Simulation summary

a shorted MFM stack of CoAl(110)/o-ZrO₂(001) (Pca21)/CoAl(110) (8 cation planes thick, CsCl-type CoAl strained to fit the film, abrupt single-domain model, polarization counted from cubic fluorite) was studied in PBEsol on r2SCAN+rVV10 geometries (remark: the same calculation in HSE06 missed its lab check; the electrode is strained by up to 6.5%; sensitive to spin), where its n-type SBH (polarization away from the interface) equals 1.03 eV, its electron Schottky barrier height with polarization pointing toward the interface equals 1.75 eV, its hole Schottky barrier height with polarization pointing away from the interface equals 2.82 eV and its φBp at the interface where P points from the film into the electrode equals 2.11 eV.
FE BaTiO₃ (tetragonal, P4mm, (001) orientation) contacted on both sides by TiN(001) electrodes shorted together (17 cation planes thick, ending in TiO2, rock-salt TiN strained to fit the film, abrupt single-domain model) was studied in PBEsol with a finer k-mesh on r2SCAN+rVV10 geometries (remark: the same calculation in HSE06 missed its lab check; the electrode is strained by up to 6.1%; carriers spilled into the film in r2SCAN+rVV10, so barriers and fields reflect a pinned band edge, not the interface), where its n-type SBH (polarization away from the interface) equals -0.02 eV, its electron Schottky barrier height with polarization pointing toward the interface equals -0.23 eV, its hole Schottky barrier height with polarization pointing away from the interface equals 1.83 eV and its φBp at the interface where P points from the film into the electrode equals 2.05 eV.
a short-circuited Zr(0001)/wurtzite Al₀.₇₅Sc₀.₂₅N(0001)/Zr(0001) capacitor (8 cation planes thick, ordered alloy with zigzag chains of the rarer cation, hcp Zr strained to fit the film, single domain) was studied in HSE06 band edges on the r2SCAN+rVV10 line-up (remark: this method missed its lab check; an interface reacted), where its n-type SBH (polarization away from the interface) equals 1.16 eV, its electron Schottky barrier height with polarization pointing toward the interface equals 2.11 eV, its hole Schottky barrier height with polarization pointing away from the interface equals 3.97 eV and its φBp at the interface where P points from the film into the electrode equals 3.03 eV.
the RhAl/Al₀.₆₇Sc₀.₃₃N/RhAl stack in short circuit ((0001)-oriented wurtzite film, Al-terminated (001) electrodes) (8 cation planes thick, ordered alloy with zigzag chains of the rarer cation, CsCl-type RhAl strained to fit the film, abrupt single-domain model) was studied in TASK on r2SCAN+rVV10 geometries (remark: the same calculation in HSE06 missed its lab check; the electrode is strained by up to 5.3%), where its n-type SBH (polarization away from the interface) equals 0.67 eV, its electron Schottky barrier height with polarization pointing toward the interface equals 1.95 eV, its hole Schottky barrier height with polarization pointing away from the interface equals 3.40 eV and its φBp at the interface where P points from the film into the electrode equals 2.13 eV.
(0001)-oriented wurtzite AlN between shorted (111)-oriented iridium electrodes (8 cation planes thick, fcc Ir strained to fit the film, abrupt single-domain model) was studied in self-consistent HSE06 on r2SCAN+rVV10 geometries (remark: the same calculation in HSE06 missed its lab check; a hybrid is unreliable in the metal), where its n-type SBH (polarization away from the interface) equals 3.65 eV, its electron Schottky barrier height with polarization pointing toward the interface equals 3.85 eV, its hole Schottky barrier height with polarization pointing away from the interface equals 2.02 eV and its φBp at the interface where P points from the film into the electrode equals 1.83 eV.
a shorted MFM stack of TaN(110)/o-Hf₀.₅Zr₀.₅O₂(001) (Pca21)/TaN(110) (8 cation planes thick, ordered alloy, rock-salt TaN strained to fit the film, abrupt single-domain model, polarization counted from cubic fluorite) was studied in PBEsol on r2SCAN+rVV10 geometries (remark: the same calculation in HSE06 missed its lab check), where its n-type SBH (polarization away from the interface) equals 1.44 eV, its electron Schottky barrier height with polarization pointing toward the interface equals 0.84 eV, its hole Schottky barrier height with polarization pointing away from the interface equals 2.58 eV and its φBp at the interface where P points from the film into the electrode equals 3.19 eV.
Within LDA on r2SCAN+rVV10 geometries, a shorted metal-ferroelectric-metal structure of Pca2_1 Hf₀.₅Zr₀.₅O₂(001) with Mo(110) as top and bottom electrodes (8 cation planes thick, ordered alloy, bcc Mo strained to fit the film, abrupt single-domain model, polarization counted from cubic fluorite, with Ti in place of all the outermost cations at its top interface, polarized toward the top interface) (remark: the same calculation in HSE06 missed its lab check) is found to have an n-type SBH (polarization away from the interface) of 1.45 eV, an electron Schottky barrier height with polarization pointing toward the interface of 1.67 eV, a hole Schottky barrier height with polarization pointing away from the interface of 2.55 eV and a φBp at the interface where P points from the film into the electrode of 2.33 eV.
a short-circuited Hf(0001)/wurtzite GaN(0001)/Hf(0001) capacitor (8 cation planes thick, hcp Hf strained to fit the film, single domain) was studied in RPBE on r2SCAN+rVV10 geometries (remark: the same calculation in HSE06 missed its lab check; an interface reacted; in GaN, electron barriers came out too high and hole barriers too low), where its n-type SBH (polarization away from the interface) equals 0.32 eV, its electron Schottky barrier height with polarization pointing toward the interface equals 1.49 eV, its hole Schottky barrier height with polarization pointing away from the interface equals 1.67 eV and its φBp at the interface where P points from the film into the electrode equals 0.50 eV.